Simulation summary

Calculations on In4STe2 (Pnnm) (temperature: 600, bands: hse06, doping: 19) with Boltzmann transport at a constant relaxation time (r2SCAN's bands fitted to HSE06's, with spin-orbit coupling) yield a Seebeck coefficient with 10¹⁹ holes per cm³ at 600 K from the bands alone of 326 μV/K, a conductivity mass with 10¹⁹ holes per cm³ at 600 K of 0.58 mₑ, a complexity factor with 10¹⁹ holes per cm³ at 600 K of 1.2, a peak power factor with holes at 600 K for 10 fs of 9.0 μW/(cm K²), a peak power factor with holes at 600 K for 10 fs along the best axis of 11.3 μW/(cm K²) and a ratio of the best axis's peak power factor with holes at 600 K to the worst axis's at that doping of 1.7.